r2SCAN ΔSCF on r2SCAN+rVV10 geometries predicts that a Cl atom (bonded to Al; Cl-Al 2.07 Å) of intact adsorbed AlCl3 on Si(100)-(2×1), with one F on each dimer atom (coverage 0.85 per nm²) (remark: not checked against measurements; at best metastable, as a reacted form is lower) has a Cl 2p3/2 binding energy shift relative to Cl bonded to Al in gas-phase AlCl3 of -1.27 eV, an initial-state contribution to the Cl 2p3/2 core-level shift relative to Cl bonded to Al in gas-phase AlCl3 of -0.16 eV and a screening contribution to the Cl 2p3/2 binding energy shift with respect to Cl bound to Al in gaseous AlCl3 of -1.11 eV.

r2SCAN ΔSCF on r2SCAN+rVV10 geometries predicts that a Cl atom (bonded to Ir of the surface) of reacted NbCl5 (split into Cl4Nb (on Ir and O) and Cl (on Ir)) on Ir(111), with a quarter layer of O in fcc hollows (2×2) (coverage 0.98 per nm²) (remark: not checked against measurements; other products may be lower) has a ΔEB(Cl 2p3/2) + Φ(adsorbate-free surface), relative to the average over 5 Cl bonded to Nb in gaseous NbCl5 of -3.39 eV, an initial-state part of the Cl 2p3/2 shift (relative to Cl bonded to Nb in gaseous NbCl5, a mean over 5 such atoms, after adding the adsorbate-free surface's work function) of -0.79 eV and a final-state (screening) part of the Cl 2p3/2 shift (relative to Cl bonded to Nb in gaseous NbCl5, a mean over 5 such atoms, after adding the adsorbate-free surface's work function) of -2.60 eV.

PBEsol ΔSCF on r2SCAN+rVV10 geometries predicts that a Cl atom (bonded to 2 Hf of the surface) of reacted TaCl5 (split into Cl4Ta (on Hf and O) and Cl (on Hf)) on bare monoclinic-phase HfO2 (001) substrate (coverage 0.95 × 10¹⁴ cm⁻²) (remark: not checked against measurements; the surface is metastable, as it has a lower form; other products may be lower) has a ΔBE Cl 2p3/2 vs. gaseous TaCl5 reference averaged over 5 Cl atoms bonded to Ta of -1.61 eV.

r2SCAN ΔSCF on r2SCAN+rVV10 geometries gives a Cl atom (bonded to Mo; Cl-Mo 2.54 Å) of intact adsorbed MoO2Cl2 on AlN(10-10) with coadsorbed NH2 and H, one on each first-layer Al and N atom, respectively (coverage 1.08 × 10¹⁴ cm⁻²) (remark: not checked against measurements) a Cl 2p3/2 binding energy shift relative to Cl bonded to Mo in gas-phase MoO2Cl2 of -4.50 eV, an initial-state contribution to the Cl 2p3/2 core-level shift relative to Cl bonded to Mo in gas-phase MoO2Cl2 of -3.31 eV and a screening contribution to the Cl 2p3/2 binding energy shift with respect to Cl bound to Mo in gaseous MoO2Cl2 of -1.19 eV.

PBEsol ΔSCF on r2SCAN+rVV10 geometries predicts that a Cl atom (in Cl4Ta; bonded to Ta, and to W of the surface; one of 3 alike) of reacted TaCl5 (split into Cl4Ta (on W) and Cl (on W)) on bare W(110) slab (coverage 0.88 × 10¹⁴ cm⁻²) (remark: not checked against measurements; other products may be lower) has a ΔEB(Cl 2p3/2) + Φ(adsorbate-free surface), relative to the average over 5 Cl bonded to Ta in gaseous TaCl5 of -2.03 eV.

RPBE ΔSCF on r2SCAN+rVV10 geometries gives a Cl atom (bonded to Al; accepting 2 H bonds from N) of intact adsorbed AlMe2Cl on fully NH-covered TiN(111), with NH on the N sites that continue the bulk lattice (coverage 1.08 × 10¹⁴ cm⁻²) (remark: not checked against measurements; an idealized termination; a bond of the surface opens; the hole is probably overscreened in this small cell) a core-level Cl 2p3/2 binding-energy shift (relative to Cl bonded to Al in gaseous AlMe2Cl, after adding the adsorbate-free surface's work function) of -4.11 eV.

HSE06 ΔSCF on r2SCAN+rVV10 geometries gives a Cl atom (in Cl3Hf; bonded to Hf; Cl-Hf 2.30 Å; one of 2 alike) of the adsorbed product of the step HfCl4 → HfCl3* + Cl* on α-quartz SiO2(0001) with Si–O–Si bridges closing the surface and no hydroxyls (coverage 0.70 × 10¹⁴ cm⁻²) (remark: not checked against measurements; the product may have lower forms) a Cl 2p3/2 binding energy shift relative to Cl bonded to Hf in gas-phase HfCl4 of -1.57 eV.

HSE06 ΔSCF on r2SCAN+rVV10 geometries predicts that a Cl atom (in ClF2; bonded to 2 F, and to O of the surface) of reacted ClF3 (split into ClF2 (on O) and F (on Ti)) on pristine anatase TiO2(101) (coverage 0.86 × 10¹⁴ cm⁻²) (remark: not checked against measurements; other products may be lower; less sure, as electrons probably drifted into a level that the hole pulls down) has a Cl 2p3/2 CLS relative to Cl coordinated to 3 F in an isolated ClF3 molecule of -2.91 eV.

r2SCAN ΔSCF on r2SCAN+rVV10 geometries gives a Cl atom (bonded to Ta; Cl-Ta 2.26 Å; one of 2 alike) of intact adsorbed TaCl5 on pristine surface of amorphous InGaZnO4 (coverage 0.86 × 10¹⁴ cm⁻²) (remark: not checked against measurements; one small patch, and a learned potential made the glass; partly dissociated, with a bond stretched by over 18%; a bond of the surface opens) a ΔBE Cl 2p3/2 vs. gaseous TaCl5 reference averaged over 5 Cl atoms bonded to Ta of -0.65 eV, a ΔBE_i(Cl 2p3/2) vs. gas-phase TaCl5 (Cl bonded to Ta), mean over 5 such atoms of 0.18 eV and a ΔBE_final(Cl 2p3/2) vs. Cl bonded to Ta in gas-phase TaCl5, averaged over 5 atoms of this kind of -0.83 eV.

r2SCAN ΔSCF on r2SCAN+rVV10 geometries gives a Cl atom (in Cl3Hf; bonded to Hf, and to Ga of the surface) of reacted HfCl4 (split into Cl3Hf (on F and Ga) and Cl (on Ga)) on fluorinated β-phase Ga2O3(010) with terminal and bridging F densities of 2.9 and 8.7 per nm² (coverage 0.73 × 10¹⁴ cm⁻²) (remark: not checked against measurements; the surface is metastable, as it has a lower form; other products may be lower) a Cl 2p3/2 binding energy shift relative to Cl bonded to Hf in gas-phase HfCl4 of -0.33 eV, an initial-state contribution to the Cl 2p3/2 core-level shift relative to Cl bonded to Hf in gas-phase HfCl4 of 0.76 eV and a screening contribution to the Cl 2p3/2 binding energy shift with respect to Cl bound to Hf in gaseous HfCl4 of -1.09 eV.

r2SCAN ΔSCF on r2SCAN+rVV10 geometries predicts that a Cl atom (in Cl4Nb; bonded to Nb, and to Al of the surface; one of 2 alike) of reacted NbCl5 (split into Cl4Nb (on Al and O) and Cl (on Al)) on Al2O3(0001) (α phase, clean surface) (coverage 0.73 × 10¹⁴ cm⁻²) (remark: not checked against measurements; other products may be lower) has a ΔBE Cl 2p3/2 vs. gaseous NbCl5 reference averaged over 5 Cl atoms bonded to Nb of -1.34 eV, a ΔBE_i(Cl 2p3/2) vs. gas-phase NbCl5 (Cl bonded to Nb), mean over 5 such atoms of -0.82 eV and a ΔBE_final(Cl 2p3/2) vs. Cl bonded to Nb in gas-phase NbCl5, averaged over 5 atoms of this kind of -0.52 eV.

PBEsol ΔSCF on r2SCAN+rVV10 geometries predicts that a Cl atom (bonded to Al; Cl-Al 2.08 Å) of intact adsorbed Al2Cl6 on bare Cu(111) slab (coverage 1.14 × 10¹⁴ cm⁻²) (remark: not checked against measurements; partly dissociated, with a bond stretched by over 18%; at best metastable, as a reacted form is lower; the hole is probably overscreened in this small cell; a charge-transfer final state, so the main line may lie higher) has a Cl 2p3/2 BE shift (after adding the work function of the surface without adsorbates, reference: Cl attached to Al in Al2Cl6 vapor) of -1.94 eV.